DFT results

crystal  symmetry  case  functional  remark  result
CH3CH2OH adsorbed on Ir(111) precovered with 3.1 acac per nm²  -  1.61 nm² cell, acac: acetylacetonate  rev-vdW-DF2  this method missed its lab check on clean surfaces; the layer has a lower arrangement that the search missed; the search may have missed a lower arrangement of the layer; the clean surface's cell may differ in width  change in adsorption energy from the clean surface (positive if weaker) 0.30 eV
amorphous gallium zinc oxide with an atomic Ga:Zn ratio of 1:1  -  O atom (bonded to 2 Ga and 1 Zn at 1.85 to 1.99 Å), defect-free quenched configuration #6  HSE06 on r2SCAN geometries  such values missed their lab check; a learned potential made the glass  quadrupole coupling C_Q of ¹⁷O 4.87 MHz
SiHCl3* dissociation into SiCl3* and H* on the Si-terminated (112) surface of tetragonal MoSi2 with 19.4 preadsorbed Mo atoms per nm²  -  simulation cell of 1.24 nm² in the surface plane  harmonic transition-state theory on rev-vdW-DF2  this method missed its lab check on clean surfaces' barriers; an adsorbed state may be short-lived; it may split as it lands; the path may rise further; only an estimate, as no saddle converged; may be too fast, as any rise to the separated fragments isn't counted; further bonds break past the saddle  log10 of the forward rate constant in s⁻¹ (200 °C) 9.2; log10 of the forward rate constant in s⁻¹ (300 °C) 9.7; log10 of the forward rate constant in s⁻¹ (400 °C) 10.1
monoclinic ZrO2  P21/c  Ga on Zr's site next to La on Zr's site, charge -1, spin 1/2, about C1 symmetry, nucleus: O with 1 O at 2.12 Å and 3 Zr at 2.14 to 2.18 Å, with the most spin  PBEsol on HSE06 geometries  this charge is never the stable one  isotropic ¹⁷O hyperfine coupling a -49.8 MHz; axial ¹⁷O hyperfine coupling b (A∥ = a + 2b) -71.9 MHz; quadrupole coupling eQVzz/h of ¹⁷O -6.02 MHz; net spin on the atom (in its Voronoi cell) 0.454 electrons
solid In(C8H18PS2)3 (C8H18PS2 has SMILES CC(C)CP(=S)([S-])CC(C)C)  -  R-3 molecular crystal with 2 formula units in the primitive unit cell  r2SCAN-D4//rev-vdW-DF2  the same calculation in rev-vdW-DF2 missed its lab check on differences between like compounds  static sublimation energy (no vibrations) 179.3 kJ/mol; sublimation enthalpy at 298 K 176.5 kJ/mol; D4 dispersion part of the static sublimation energy 123.4 kJ/mol
4H-SiC  -  Zn_{Si} defect, at the h site of Si, total magnetic moment 3 μ_B for q = +1 and 2 μ_B for q = 0  HISS  the spin is unsure; such barriers missed their lab check, and real ones can be far lower  classical capture barrier from the configuration-coordinate curves (hole capture at charge 0) 0.00 eV; Marcus capture barrier (hole capture at charge 0) 0.00 eV
non-crystalline In–Ga–Zn oxide with [In]:[Ga]:[Zn] = 1:4:1  -  O atom (bonded to 1 In, 1 Ga and 1 Zn; 3.70 Å from the defect) at an O vacancy with one H 2.6 Å away (charge -1; as H on metal; the missing O was bonded to 1 In and 2 Ga; the metals nearest to the vacant site are Ga at 1.4 Å, In at 1.9 Å, Ga at 2.1 Å, Zn at 3.1 Å and Ga at 3.4 Å)  HSE06 on r2SCAN geometries  such values missed their lab check; a learned potential made the glass; metals trap two of the electrons, and in HSE06 such forms are almost never as stable as charge +1  quadrupole coupling C_Q of ¹⁷O 5.71 MHz
the reaction Ni(iPr-amd)* + H* → Ni* + HiPr-amd* on Al-terminated Ni2Al3(10-11)  -  HiPr-amd: N,N'-diisopropylacetamidine, iPr-amd: N,N'-diisopropylacetamidinate  harmonic transition-state theory on optB88-vdW//rev-vdW-DF2  the same calculation in rev-vdW-DF2 missed its lab check on barriers  log10 of the forward rate constant in s⁻¹ (200 °C, per site at unit coverages) -6.1; log10 of the forward rate constant in s⁻¹ (300 °C, per site at unit coverages) -2.8; log10 of the forward rate constant in s⁻¹ (400 °C, per site at unit coverages) -0.4; log10 of the backward rate constant in s⁻¹ (300 °C, per site at unit coverages) 4.0
monoclinic HfO2  P21/c  C on O's site next to W on Hf's site, charge -2, spin 1, on the O site with 4 Hf at a mean 2.20 Å, about C1 symmetry, nucleus: Hf with 6 O at 2.08 to 2.30 Å and 1 C at 2.10 Å, 3.88 Å from the atom with the most spin  PBEsol on HSE06 geometries  -  net spin on the atom (in its Voronoi cell) 0.073 electrons
bare hexagonal La2O3(0001) surface  -  O atom (bonded to C, and to La of the surface; accepting an H bond from O) of intact adsorbed hexafluoroacetylacetone (enol), areal coverage of 0.83 per square nanometer  HSE06 ΔSCF on r2SCAN+rVV10 geometries  not checked against measurements; a little less sure, as it converged slowly  core-level O 1s binding-energy shift (relative to O bonded to C in gaseous Hhfac) -3.02 eV
MgO  Fm-3m  Ga_{Mg}–Li_{Mg} complex, charge -1, spin 1/2, about C2v symmetry, nucleus: Mg with 6 O at 2.02 to 2.11 Å, 4.36 Å from the atom with the most spin, mean of 2 alike  HSE06  this charge is never the stable one; the isotropic part lacks core polarization  principal ²⁵Mg hyperfine value (smallest in size) -7.28 MHz; principal ²⁵Mg hyperfine value (middle in size) -7.28 MHz; principal ²⁵Mg hyperfine value (largest in size) -8.30 MHz
TaC  Fm-3m  In_{C} defect, Δμi ≤ 0 and vacancy E_f ≥ 0 as the only bounds on the rich limits, no limits from other compounds  r2SCAN  not checked against measurements  solution energy (Ta-rich, In from bulk In) 7.99 eV; solution energy (C-rich, In from bulk In) 8.62 eV
Ta4N5  I4/m  K migration by the interstitial mechanism  PBEsol on r2SCAN geometries  not checked against measurements  migration barrier (in all three dimensions) 5.63 eV; solution energy at the highest saddle (against bulk K) 9.64 eV
non-crystalline In–Ga–Zn oxide with [In]:[Ga]:[Zn] = 2:3:1  -  O atom (neighbours Ga at 1.82 Å (which has 4 O), Ga at 1.84 Å (4 O), In at 2.25 Å (6 O)), quenched structure 3, no defects, broadening of 1 eV, energy axis shifted so the ZnO peak matches experiment  LAK with a full core hole on r2SCAN geometries  not checked against measurements; a learned potential made the glass  peak cross-section of the O K-edge absorption (1st of 2 peaks) 1.06 Mb; peak cross-section of the O K-edge absorption (2nd of 2 peaks) 0.88 Mb
α-cristobalite SiO2(101) with 4.9 single silanols per nm²  -  band of the O-H stretch of OH bonded to Si (one mode per cell) at the reacting site before the step Ga-O-H* + HfCl4 → Ga-O-HfCl3* + HCl (earlier: GaMe3 binds at O-H and loses Me as CH4, then H2O replaces the grafted group's Me with OH, releasing CH4 (twice)), 1.6 nm² cell  PBEsol  not checked against measurements; another conformer than in r2SCAN+rVV10; rough, from few k-points  infrared intensity (per cell, summed over both in-plane directions) 410 km/mol
amorphous indium zinc oxide with an atomic In:Zn ratio of 2:1  -  In atom (bonded to 5 O at 2.08 to 2.22 Å), defect-free quenched configuration #5  HSE06 on r2SCAN geometries  such values missed their lab check, which had only other elements; a learned potential made the glass  quadrupole coupling C_Q of ¹¹⁵In 129 MHz